## fully H-covered 4H-SiC(0001) (one adatom on each surface Si site), reacted atomic O (turned into OH (with H from the slab, on Si)), θ = 1.02 nm⁻²
r2SCAN on r2SCAN+rVV10 geometries results
remark: other products may be lower
vacuum level with the adsorbate relative to that of the adsorbate-free surface: -0.11 eV

## a-SiO2 with a surface OH coverage of 4.1 per nm², reaction O-H* + MoCl5 → O-MoCl4* + HCl at a full inhibitor layer of butanoic acid (bound by nPrCOOH + OH* → C4H7O2* + H2O; 3.4 per nm²), less one molecule per cell,, 1.45 nm² supercell, gas pressure 10 Pa
transition-state theory on HSE06-D3(BJ)//r2SCAN+rVV10 results
remark: not checked against measurements; an unconfirmed saddle; one patch of a glass that a learned potential made; the separated products may be too high; the slab has a lower form; with estimated vibrations
log10 of the net turnover frequency in s⁻¹ at 250 °C, neglecting competing reactions: 1.1
log10 of the net turnover frequency in s⁻¹ at 400 °C, neglecting competing reactions: 0.7
log10 of the net turnover frequency in s⁻¹ at 550 °C, neglecting competing reactions: 0.5

## gas-phase dissociative electron attachment e⁻ + AlCl2(dmp) → AlCl2 + dmp⁻, dmp: 3-dimethylaminopropyl
ωB97M-V//ωB97X-D3(BJ) results
remark: not checked against measurements
0 K thermochemical limit for the reaction: 4.82 eV

## t-HfO2 (001) slab in vacuum (P42/nmc, 6 cation layers), reference cell for hkl: 3.6 × 3.6 × 5.2 Å, adsorbate loading per face: 1 H2O per 25 Å²
r2SCAN+rVV10 results
remark: not checked against measurements; the film left that phase as it relaxed, and what it became depends on the search
relative change in interlayer spacing from the bulk value for cation layers 1 and 2 (layer 1 at the surface, mean of the two faces): 1.1 %
relative change in interlayer spacing from the bulk value for cation layers 2 and 3 (layer 1 at the surface, mean of the two faces): 1.5 %
relative change in interlayer spacing from the bulk value for cation layers 3 and 4 (layer 1 at the surface, mean of the two faces): 1.3 %

## polar o-phase of Hf0.5Zr0.5O2 (space group Pca2_1) doped with W at 12.5% of cation sites and charge-balanced by vacancies on 6.25% of cation sites, stress-free, one Zr14Hf12W4O64 SQS, homogeneous ferroelectric reversal, oxygen shifting across the cation planes via the Pbcm phase
DFT (PBEsol) results
remark: the same calculation in r2SCAN+rVV10 missed its lab check; the polar phase is strongly distorted; real films switch at far lower fields
Ec,int from the path's maximum slope, forward direction: 26.6 MV/cm
Ec,int from the path's maximum slope, backward direction: 23.8 MV/cm

## H elimination from cyclo[CH2CH2CH2CH2CH2]* to give cyclo[CH2CH2CH2CH2CH]* + H* on the Si-terminated (011) face of RhSi in the MnP structure (b < a < c)
RPBE//rev-vdW-DF2 results
remark: not checked against measurements
reaction energy for separately adsorbed reactants and products: -0.12 eV

## GaN (000-1) face covered with adsorbed hydrogen, neutral In atom on Ga's site, θ(H) = 3/4, in-plane cell area 1.05 nm²
HSE06-D3(BJ)//r2SCAN+rVV10 results
remark: r2SCAN+rVV10 missed its lab check
E_seg(6→2), negative = favourable: -0.04 eV
ΔE_seg (L6 → L4), <0 favourable: -0.07 eV

## AlCl3 adsorbed on hydroxylated MgO(111), with 13.1 bridging OH per nm², adsorbed without dissociation, 1.09/nm²
RPBE-D3//r2SCAN+rVV10 results
remark: not checked against measurements
adsorption energy relative to ½ Al2Cl6: -2.24 eV

## isolated system of one neutral ruthenium atom and one neutral palladium atom, lowest state found, referenced to the free atoms
scalar-relativistic MP2 results
remark: not checked against measurements
interaction energy at a separation of 0.9 Å: 325.5 eV
interaction energy at a separation of 1 Å: 195.4 eV
interaction energy at a separation of 1.1 Å: 119.5 eV
interaction energy at a separation of 1.2 Å: 73.35 eV
interaction energy at a separation of 1.3 Å: 44.80 eV
interaction energy at a separation of 1.4 Å: 26.98 eV

## gaseous AlH2(NH3)⁻, singlet, in loosely held pieces, anion of: amminedihydridoaluminium
ωB97X-D3(BJ) results
distance between the closest pair of aluminum and hydrogen atoms: 1.696 Å
Al–N distance: 3.085 Å

## amorphous phase of In-Ga-Zn-O with 3:1:2 cation stoichiometry, O atom (bonded to 1 In, 1 Ga and 2 Zn; 3.90 Å from the defect) at an O vacancy holding one H (charge +1; as H on metal; the missing O was bonded to 2 In, 1 Ga and 1 Zn; nearest metals Zn at 1.8 Å, In at 2.0 Å, In at 2.1 Å, Ga at 2.8 Å and Ga at 3.5 Å)
r2SCAN meta-GGA results
remark: such values missed their lab check; a learned potential made the glass
¹⁷O quadrupolar coupling constant C_Q: -2.48 MHz
ηQ: 0.16

## hydroxylated (111) surface of bixbyite-type In2O3 with a bridging OH coverage of 3.4 nm⁻², surface In atom (bonded to 5 O; 1.3 Å below the surface's top heavy atom; one of 3 alike)
HSE06 ΔSCF on r2SCAN+rVV10 geometries results
remark: its calibration, in a metal, may not carry over
In 3d5/2 XPS binding energy on the vacuum scale with single-line experimental calibration: 448.47 eV